Computed values

We ran PBE on rhombohedral PbHgSeTe (No. 160) and found that its formation energy is -0.22 eV per atom.